First-principles data

| compound | space group | method | result |
|---|---|---|---|
| monoclinic zirconium tantalum carbide (Zr3Ta5C8) | Cm | HISS | DOS within ~0.4 eV of E_F 0.208 states/eV per atom |
| PbGeO4 | Pnc2 | DFT (r2SCAN) | compression modulus 159 GPa |